Computed values

| Formula | Space group | Case | Functional | Remark | E_f [eV] |
|---|---|---|---|---|---|
| orthorhombic Fe2Pd6Au | Fmmm | neutral H in an interstitial position (H_i), vs. pure elements, 27 atoms/cell | PBEsol | - | -0.14 |
| trigonal Pb6SSe2Te3 | P3m1 | neutral Se on the Te site (Se_Te) (site 1 of 3), vs. pure elements, 36 atoms/cell | PBEsol | - | -0.30 |
| rhombohedral Sn4S3Se4Te | R3m | neutral Te on the Sn site (Te_Sn) (next to 3 S and 3 Se), vs. pure elements, 24 atoms/cell | r2SCAN | - | 1.58 |
| orthorhombic WMo2VSe8 | Pmm2 | neutral W on the Se site (W_Se) (next to 2 Mo and 1 V), vs. pure elements, 24 atoms/cell | MACE-MPA-0 (machine-learned potential) | doubtful: it includes the strain energy of another functional's geometry | 4.17 |
| triclinic Li2UMo2O10 | P-1 | neutral O monovacancy (V_O) (site 2 of 5), vs. pure elements, 30 atoms/cell | r2SCAN | - | 5.01 |
| monoclinic GaAlAs2 | Pm | neutral Ga self-interstitial (Ga_i), vs. pure elements, 48 atoms/cell | r2SCAN+SOC | doubtful: it includes the strain energy of another functional's geometry | 3.40 |
| monoclinic LiH3O2 | C2/m | neutral H monovacancy (V_H) (site 2 of 2), vs. pure elements, 48 atoms/cell | LDA | doubtful: it includes the strain energy of another functional's geometry | 3.55 |
| tetragonal SrCa3Pd4 | P4/mmm | neutral Sr monovacancy (V_Sr), vs. pure elements, 32 atoms/cell | optPBE-vdW | doubtful: it includes the strain energy of another functional's geometry | 2.44 |